Within r2SCAN+rVV10, CsOsTeO₆ (Imma) is found to have a ΔE_f of -1.40 eV atom⁻¹.
N₃S₃Cl₃ (P2₁/m) was studied in r2SCAN+D4, where its ΔE_f equals 0.21 eV atom⁻¹.
Within r2SCAN+rVV10, Li₂MgSnSe₄ (Pc) is found to have a ΔE_f of -1.09 eV atom⁻¹.
LuMgPd (P6̄2m) was studied in r2SCAN meta-GGA, where its ΔE_f equals -0.68 eV atom⁻¹.
LaAgO₃ (Pbcm) was studied in r2SCAN meta-GGA, where its ΔE_f equals -1.99 eV atom⁻¹.
Within r2SCAN meta-GGA, LiBi2FeS5 (P2/m) is found to have a ΔE_f of -0.62 eV atom⁻¹.
Within r2SCAN meta-GGA, LiLaSnP₂ (R3̄m) is found to have a ΔE_f of -0.94 eV atom⁻¹.
Within r2SCAN+rVV10, KInSnS₄ (P2/m) is found to have a ΔE_f of -0.88 eV atom⁻¹.
TlZn3GaO6 (R3m) was studied in r2SCAN+rVV10, where its ΔE_f equals -1.58 eV atom⁻¹.
Within r2SCAN+U, Na₃Cr₂Ti₃O₁₀ (P2/m) is found to have a ΔE_f of -2.71 eV atom⁻¹.
V2Se2S (C2/m) was studied in r2SCAN meta-GGA, where its ΔE_f equals -1.04 eV atom⁻¹.
Within HSE06+D3, cadmium indium selenide (I4̄2m) is found to have a ΔE_f of -0.67 eV atom⁻¹.